{"compound": "YBiCoO6", "space_group": "Pbcn", "method": "r2SCAN+U+rVV10", "calculated minimum direct band gap [eV]": 1.48}
{"compound": "triclinic Ge3WN4", "space_group": "P-1", "method": "DFT (r2SCAN)", "calculated minimum direct band gap [eV]": 0.12}
{"compound": "monoclinic PmP2O6Br", "space_group": "P21", "method": "r2SCAN+rVV10", "remark": "4f levels left out", "calculated minimum direct band gap [eV]": 4.05}
{"compound": "triclinic CsTe3I", "space_group": "P-1", "method": "DFT (r2SCAN)", "calculated minimum direct band gap [eV]": 0.78}
{"compound": "tetragonal Ca3TiO5", "space_group": "P4/mbm", "method": "DFT (r2SCAN)", "calculated minimum direct band gap [eV]": 3.16}
{"compound": "monoclinic ZnFeInO4", "space_group": "P21/m", "method": "r2SCAN+U", "calculated minimum direct band gap [eV]": 2.38}
{"compound": "orthorhombic Bi2SiS5", "space_group": "Pna21", "method": "r2SCAN+rVV10", "calculated minimum direct band gap [eV]": 2.32}
{"compound": "rhombohedral NaAuF2", "space_group": "R-3m", "method": "hybrid DFT (HSE06)", "calculated minimum direct band gap [eV]": 4.21, "calculated energy gap including spin-orbit interaction [eV]": 2.70}
{"compound": "monoclinic BeRh2SiS6", "space_group": "P21/c", "system": "NM calculation", "method": "r2SCAN+rVV10", "calculated minimum direct band gap [eV]": 0.82}
{"compound": "orthorhombic AgTiVO5", "space_group": "Pnma", "method": "DFT (r2SCAN)", "calculated minimum direct band gap [eV]": 1.09}
{"compound": "hexagonal RbLa2C6O6N6Cl", "space_group": "P63/m", "method": "hybrid DFT (HSE06)", "calculated minimum direct band gap [eV]": 6.03}
{"compound": "rhombohedral Li4BaTe3", "space_group": "R-3m", "method": "hybrid DFT (HSE06)", "calculated minimum direct band gap [eV]": 3.20}
{"compound": "orthorhombic Ca3Cu8O11", "space_group": "Pmmn", "method": "r2SCAN+U+rVV10", "calculated minimum direct band gap [eV]": 1.69}
{"compound": "tetragonal Na2BaSiO4", "space_group": "I-42m", "method": "hybrid DFT (HSE06)", "calculated minimum direct band gap [eV]": 5.86}
{"compound": "Ba2WPN5", "space_group": "Pmc21", "method": "DFT (r2SCAN)", "calculated minimum direct band gap [eV]": 2.46}
{"compound": "tetragonal NaLa2Cu3O6", "space_group": "P4/mmm", "method": "hybrid DFT (HSE06)", "calculated minimum direct band gap [eV]": 3.48, "mass per unit volume [g/cm³]": 5.80, "signed distance to the hull of all other phases (positive above) [meV/atom]": 90}